Calculated properties

At the r2SCAN+rVV10, corrected for spin-orbit coupling level, pyrochlore lanthanum hafnate [Fd-3m, cubic] shows a heat of formation of -3.9 eV per atom.